First-principles data

DFT (r2SCAN) gives Li2TlAsO4 [I-42m] (remark: doubtful: two programs disagree under PBEsol) a mean distance from the As site to its 4 nearest neighbours of 1.702 Å.
DFT (r2SCAN) gives Mg4BiAsN6 [#8] a mean distance from the As site to its 4 nearest neighbours of 1.819 Å.
DFT (r2SCAN) gives Ba2SrAs2O8 [#166] (remark: doubtful: two programs disagree under PBEsol) a mean distance from the As site to its 4 nearest neighbours of 1.693 Å.
DFT-PBEsol gives In3AlNAs3 [#8] a mean distance from the As site to its 4 nearest neighbours of 2.576 Å.
DFT (r2SCAN) gives In2GaAlP3As [#8] a mean distance from the As site to its 4 nearest neighbours of 2.524 Å.
DFT (r2SCAN) gives Tl3InP2As2 [C2] a mean distance from the As site to its 4 nearest neighbours of 2.688 Å.
DFT (r2SCAN) predicts that AuAsO4 [#15] (remark: doubtful: two programs disagree under PBEsol) has a mean distance from the As site to its 4 nearest neighbours of 1.702 Å.
DFT (r2SCAN) gives InGa2AlAs4 [#8] a mean distance from the As site to its 4 nearest neighbours of 2.504 Å.
DFT (r2SCAN) gives Zn2Ga2Sn2Sb5As [#5] a mean distance from the As site to its 4 nearest neighbours of 2.621 Å.
hybrid DFT (HSE06) predicts that InGa3Al2As6 [#8] has a mean distance from the As site to its 4 nearest neighbours of 2.493 Å.